DFT results

| Crystal | Space group | Method | μ_Ce (4f moments of Nd and Pm not included) [μ_B] |
|---|---|---|---|
| CeNd2PmN4 | P2/m | r2SCAN | 0.41 |